DFT results

- β-ZrF4(-111), reaction ZrH2* + F* + SiH4(g) → ZrH3* + SiH3F(g) at a top Zr atom (originally bonded to 6 F), 1.80 nm² cell: rev-vdW-DF2//r²SCAN+rVV10 (remark: not checked against measurements) ΔE of ligand uptake 0.83 eV
- fluorinated monoclinic HfO2(-111), with 18.3 F per nm², reaction Hf(acac)2* + F* + Hacac(g) → Hf(acac)3* + HF(g) at a top Hf atom (originally bonded to 6 F; already out on the surface, 6.3 Å from its lattice site), in a rebuilt form of the surface, 1.31 nm² cell: r²SCAN+rVV10 (remark: not checked against measurements; crowded by its periodic images; the surface has many rebuilt forms, and lower ones may exist; the surface is metastable, as it has a lower form) ΔE of ligand uptake -0.06 eV
- fluorine-passivated α-Al2O3(0001) with 10.2 fluorine atoms per nm², reaction Al(NH2)2* + F* + NH3(g) → Al(NH2)3* + HF(g) at a top Al atom (originally bonded to 3 F and 3 O), in a rebuilt form of the surface, 1.37 nm² cell: rev-vdW-DF2//r²SCAN+rVV10 (remark: not checked against measurements; the surface has many rebuilt forms, and lower ones may exist) ΔE of ligand uptake 0.84 eV
- α-AlF3(01-12) decorated with a single added AlF3 unit, reaction Al(acnac)* + F* + Hacnac(g) → Al(acnac)2* + HF(g) (acnac = 4-iminopent-2-en-2-olate) at the added Al atom (originally bonded to 5 F), 1.92 nm² cell: r²SCAN+rVV10 (remark: not checked against measurements; a state may be metastable) ΔE of ligand uptake -0.59 eV